Computed values

Pd₂Rh₃Mo₃ in Immm by r2SCAN -> mean Bader basin volume (Mo) 13.3 Å³, mean Bader basin volume (Rh) 15.3 Å³, mean Bader basin volume (Pd) 15.3 Å³